DFT results

PBE predicts that LaH2F (P6/mmm) has a V/N of 17.7 Å³ per atom.